DFT results

Pb3Cd2S5 (space group I4/mmm) / MACE-MPA-0 (machine-learned potential) / enthalpy of formation: -0.50 eV per atom